Calculated properties

Q: What does r2SCAN+SOC give for neutral V<sub>Ta</sub> (site 3 of 3) in WTa<sub>5</sub>C<sub>6</sub> (space group C2/m) (36-atom simulation cell)?
A: The DOS near E<sub>F</sub> (about ±0.4 eV) is 0.253 states/eV per atom.

Q: What does HSE06 give for neutral In<sub>Sb</sub> (4-fold site) in InPd<sub>4</sub>Ca<sub>2</sub>Sb<sub>3</sub> (space group P-4m2) (30-atom simulation cell)?
A: The DOS near E<sub>F</sub> (about ±0.4 eV) is 0.399 states/eV per atom.

Q: What does PBEsol give for Br<sub>Te</sub> in ordered YTe<sub>0.5</sub>Se<sub>0.5</sub> (space group P4mm) (substitution level 1/8)?
A: The DOS near E<sub>F</sub> (about ±0.4 eV) is 0.502 states/eV per atom.

Task: estimate the GAM result for MoNb<sub>14</sub>Ta (space group P4/mmm).
Answer: DOS near E<sub>F</sub> (about ±0.4 eV) 1.351 states/eV per atom

Task: estimate the PBEsol result for F<sub>B</sub> in AlB2-type ScB<sub>2</sub> (substitution level 1/16).
Answer: DOS near E<sub>F</sub> (about ±0.4 eV) 0.290 states/eV per atom

Task: estimate the PBEsol result for ordered Mg<sub>2.5</sub>Zn<sub>0.5</sub>Ga (space group P6<sub>3</sub>/mmc).
Answer: DOS near E<sub>F</sub> (about ±0.4 eV) 0.283 states/eV per atom

Task: estimate the HISS result for Ga<sub>Al</sub> (site 1 of 6) in Al<sub>6</sub>Cu<sub>3</sub>Rh (space group P3m1) (substitution level 1/18).
Answer: DOS near E<sub>F</sub> (about ±0.4 eV) 0.147 states/eV per atom

Task: estimate the PBEsol result for Cr (space group Pm-3n).
Answer: DOS near E<sub>F</sub> (about ±0.4 eV) 0.817 states/eV per atom

Task: estimate the optB88-vdW result for Zr<sub>Hf</sub> in Hf<sub>2</sub>CSn (space group R-3m) (substitution level 1/14).
Answer: DOS near E<sub>F</sub> (about ±0.4 eV) 0.449 states/eV per atom

Task: estimate the r2SCAN-L result for Ta substituting for Hf (15-fold site) in Hf2Ni12P7 (space group P-6) (1 in 4).
Answer: DOS near E<sub>F</sub> (about ±0.4 eV) 0.468 states/eV per atom

Q: What does rVV10 give for SnTiZr<sub>2</sub>Te<sub>8</sub> (space group P2/m)?
A: The DOS near E<sub>F</sub> (about ±0.4 eV) is 0.484 states/eV per atom, the isotropic shear modulus μ (Hill approximation) is 13.52 GPa, the VRH Young's modulus is 35.26 GPa and the Poisson's ratio (Hill) is 0.304.

Q: What does HSE06 give for Sc2ZrTaNi8Ga4 (space group Imm2)?
A: The DOS near E<sub>F</sub> (about ±0.4 eV) is 0.460 states/eV per atom and the mixing enthalpy with respect to P-6m2 ScZrNi<sub>4</sub>Ga<sub>2</sub> and P-6m2 ScTaNi<sub>4</sub>Ga<sub>2</sub> is 1.084 meV atom⁻¹.